Simulation summary

| Formula | Space group | Case | Method | Remark | Result |
|---|---|---|---|---|---|
| tantalum monoarsenide | I4$_{1}$md | unsupported (001) film with a thickness of 1.17 nm, made, 8-atomic-layer asymmetric slab, ordered O adsorption on the Ta-terminated top side at 8.4 × 10¹⁴ atoms/cm², 300 K, conduction along the low-conductance in-plane <100> axis | r2SCAN | not checked against measurements | Sharvin conductance per unit width 4.49 G₀/nm; ballistic conductance per unit area 0.297 ×10¹⁵ S/m²; ballistic conductance per area normalized to the bulk value 7.28; bulk-normalized conductivity (CRTA, same τ as bulk) 6.84 |
| palladium monosilicide | Pnma | unsupported (001) film with a thickness of 1.84 nm, made, 24 atomic layers thick, terminated on each side by Si 0.73 Å above the next Pd plane before relaxation, current in the [100] direction at 300 K | RPBE on rescaled r2SCAN geometries | not checked against measurements | Sharvin conductance per unit width 10.0 G₀/nm; ballistic conductance per unit area 0.417 ×10¹⁵ S/m²; ballistic conductance per area normalized to the bulk value 0.719; bulk-normalized conductivity (CRTA, same τ as bulk) 0.572 |
| tantalum monophosphide | I4$_{1}$md | unsupported (001) film with a thickness of 1.14 nm, made, 8-atomic-layer asymmetric slab, ordered H adsorption on the Ta-terminated top side at 9 × 10¹⁴ atoms/cm², 300 K, conduction along the low-conductance in-plane <100> axis | RPBE on rescaled r2SCAN geometries | not checked against measurements | ballistic conductance per width G/W at -0.2 eV relative to the Fermi level 4.78 G₀/nm; ballistic conductance per width G/W at -0.1 eV relative to the Fermi level 4.63 G₀/nm; ballistic conductance per width G/W at +0.1 eV relative to the Fermi level 3.67 G₀/nm; ballistic conductance per width G/W at +0.2 eV relative to the Fermi level 2.46 G₀/nm |
| niobium disilicide | P6$_{2}$22 | unsupported (10$\bar{1}$0) film with a thickness of 0.79 nm, made, [0001] transport at 300 K, 11-atomic-layer slab with two Si-terminated surfaces, each cleaved 0.66 Å above the underlying Si layer | PBEsol + non-self-consistent spin-orbit coupling on rescaled r2SCAN geometries | not checked against measurements | Sharvin conductance per unit width 3.92 G₀/nm; ballistic conductance per unit area 0.388 ×10¹⁵ S/m²; ballistic conductance per area normalized to the bulk value 1.11; bulk-normalized conductivity (CRTA, same τ as bulk) 0.510 |
| diplatinum silicide | I4/mmm | unsupported (112) film with a thickness of 1.83 nm, made, conduction along [1$\bar{1}$0] at 300 K, 9 atomic planes thick | PBEsol + non-self-consistent spin-orbit coupling on rescaled r2SCAN geometries | not checked against measurements | Sharvin conductance per unit width 7.52 G₀/nm; ballistic conductance per unit area 0.319 ×10¹⁵ S/m²; ballistic conductance per area normalized to the bulk value 0.619; bulk-normalized conductivity (CRTA, same τ as bulk) 0.329 |
| titanium disilicide | Fddd | unsupported (001) film with a thickness of 2.98 nm, made, a < b < c setting, 14 atomic layers thick, ordered F adlayer on the top surface at 5.1 atoms/nm², T = 300 K, transport along [100] | r2SCAN | not checked against measurements | ballistic conductance per width G/W at -0.2 eV relative to the Fermi level 23.5 G₀/nm; ballistic conductance per width G/W at -0.1 eV relative to the Fermi level 22.3 G₀/nm; ballistic conductance per width G/W at +0.1 eV relative to the Fermi level 19.1 G₀/nm; ballistic conductance per width G/W at +0.2 eV relative to the Fermi level 19.0 G₀/nm |
| rhenium | P6$_{3}$/mmc | unsupported (0001) film with a thickness of 2.9 nm, made, conduction along [1$\bar{1}$00] at 300 K, 13 atomic planes thick | r2SCAN | not checked against measurements; a lower magnetic state may have been missed | ballistic conductance per width G/W at -0.2 eV relative to the Fermi level 45.0 G₀/nm; ballistic conductance per width G/W at -0.1 eV relative to the Fermi level 42.3 G₀/nm; ballistic conductance per width G/W at +0.1 eV relative to the Fermi level 39.2 G₀/nm; ballistic conductance per width G/W at +0.2 eV relative to the Fermi level 38.6 G₀/nm |
| AlOs | Pm$\bar{3}$m | unsupported (100) film with a thickness of 0.75 nm, made, conduction along [010] at 300 K, 5 layers of atoms, each face ending in aluminum | PBEsol on rescaled r2SCAN geometries | not checked against measurements | Sharvin conductance per unit width 5.77 G₀/nm; ballistic conductance per unit area 0.597 ×10¹⁵ S/m²; ballistic conductance per area normalized to the bulk value 0.472; bulk-normalized conductivity (CRTA, same τ as bulk) 0.416 |
| elemental silver | Fm$\bar{3}$m | unsupported (111) film with a thickness of 0.71 nm, made, slab of 3 atomic layers, ordered H adlayer (6.9 atoms/nm²) on the top surface, 300 K, transport along [1$\bar{2}$1] | r2SCAN | not checked against measurements; the adsorbed layer is unstable against desorbing as molecules | ballistic conductance per width G/W at -0.2 eV relative to the Fermi level 5.78 G₀/nm; ballistic conductance per width G/W at -0.1 eV relative to the Fermi level 5.63 G₀/nm; ballistic conductance per width G/W at +0.1 eV relative to the Fermi level 5.60 G₀/nm; ballistic conductance per width G/W at +0.2 eV relative to the Fermi level 6.23 G₀/nm |
| Ta2Si | I4/mcm | free-standing 1.17 nm thick (101) film, 18 atomic layers, both faces Ta-terminated and cut 0.34 Å above the next Si layer, 300 K, current along [010] | RPBE on rescaled r2SCAN geometries | not checked against measurements | ballistic conductance per width G/W at -0.2 eV relative to the Fermi level 4.49 G₀/nm; ballistic conductance per width G/W at -0.1 eV relative to the Fermi level 4.45 G₀/nm; ballistic conductance per width G/W at +0.1 eV relative to the Fermi level 3.90 G₀/nm; ballistic conductance per width G/W at +0.2 eV relative to the Fermi level 4.18 G₀/nm |
| platinum | Fm$\bar{3}$m | unsupported (111) film with a thickness of 0.68 nm, made, slab of 3 atomic layers, ordered N adlayer (7.5 atoms/nm²) on the top surface, 300 K, transport along [1$\bar{2}$1] | r2SCAN on rescaled PBEsol geometries | not checked against measurements | ballistic conductance per width G/W at -0.2 eV relative to the Fermi level 10.5 G₀/nm; ballistic conductance per width G/W at -0.1 eV relative to the Fermi level 10.6 G₀/nm; ballistic conductance per width G/W at +0.1 eV relative to the Fermi level 8.31 G₀/nm; ballistic conductance per width G/W at +0.2 eV relative to the Fermi level 7.99 G₀/nm |
| purple gold | Fm$\bar{3}$m | unsupported (110) film with a thickness of 1.7 nm, made, conduction along [001] at 300 K, 8 atomic planes thick | RPBE on rescaled r2SCAN geometries | not checked against measurements | ballistic conductance per width G/W at -0.2 eV relative to the Fermi level 14.3 G₀/nm; ballistic conductance per width G/W at -0.1 eV relative to the Fermi level 14.5 G₀/nm; ballistic conductance per width G/W at +0.1 eV relative to the Fermi level 14.0 G₀/nm; ballistic conductance per width G/W at +0.2 eV relative to the Fermi level 13.2 G₀/nm |
| Al$_{3}$Pd$_{2}$ | P$\bar{3}$m1 | unsupported (10$\bar{1}$0) film with a thickness of 0.44 nm, made, conduction along [0001] at 300 K, 4 layers of atoms, each face ending in aluminum | PBEsol + non-self-consistent spin-orbit coupling on rescaled r2SCAN geometries | not checked against measurements; very sensitive to the Fermi level | ballistic conductance per width G/W at -0.2 eV relative to the Fermi level 1.04 G₀/nm; ballistic conductance per width G/W at -0.1 eV relative to the Fermi level 0.762 G₀/nm; ballistic conductance per width G/W at +0.1 eV relative to the Fermi level 1.75 G₀/nm; ballistic conductance per width G/W at +0.2 eV relative to the Fermi level 1.87 G₀/nm |
| titanium | P6$_{3}$/mmc | unsupported (10$\bar{1}$0) film with a thickness of 1.78 nm, made, thickness 14 atomic layers, two Ti-terminated surfaces, each cut 0.85 Å above the underlying layer, T = 300 K, I ∥ [0001] | RPBE on rescaled r2SCAN geometries | not checked against measurements; functionals differ widely on its moments | ballistic conductance per width G/W at -0.2 eV relative to the Fermi level 10.1 G₀/nm; ballistic conductance per width G/W at -0.1 eV relative to the Fermi level 10.4 G₀/nm; ballistic conductance per width G/W at +0.1 eV relative to the Fermi level 14.0 G₀/nm; ballistic conductance per width G/W at +0.2 eV relative to the Fermi level 17.8 G₀/nm |
| hafnium mononitride | Fm$\bar{3}$m | unsupported (111) film with a thickness of 1.69 nm, made, conduction along [1$\bar{2}$1] at 300 K, 13 layers of atoms, each face ending in hafnium | PBEsol + non-self-consistent spin-orbit coupling on rescaled r2SCAN geometries | not checked against measurements; functionals differ widely on its moments | Sharvin conductance per unit width 17.0 G₀/nm; ballistic conductance per unit area 0.784 ×10¹⁵ S/m²; ballistic conductance per area normalized to the bulk value 0.679; bulk-normalized conductivity (CRTA, same τ as bulk) 0.307 |
| Al$_{3}$Pt$_{2}$ | P$\bar{3}$m1 | unsupported (01$\bar{1}$2) film with a thickness of 0.42 nm, made, conduction along [2$\bar{1}$$\bar{1}$0] at 300 K, 6 atomic planes thick | PBEsol + non-self-consistent spin-orbit coupling on rescaled r2SCAN geometries | not checked against measurements | ballistic conductance per width G/W at -0.2 eV relative to the Fermi level 4.12 G₀/nm; ballistic conductance per width G/W at -0.1 eV relative to the Fermi level 4.14 G₀/nm; ballistic conductance per width G/W at +0.1 eV relative to the Fermi level 2.53 G₀/nm; ballistic conductance per width G/W at +0.2 eV relative to the Fermi level 2.30 G₀/nm |